First-principles data

WC run on Zn2TeS in P-4m2 finished: enthalpy of mixing ΔH_mix from the F-43m end members ZnTe and ZnS = 62.90 meV/atom